Computed values

Crystal	Space group	Case	Theory	Remark	Computed maximum gap around the Fermi energy [eV]	Computed energy separation between the highest filled and lowest empty states [eV]
LaO₂	Immm, No. 71	Ba replacing La (Ba_La), 1 in 10	AM05	doubtful: the moment doesn't fit the electron count, so bands are partly filled on this k-mesh	3.090	0.000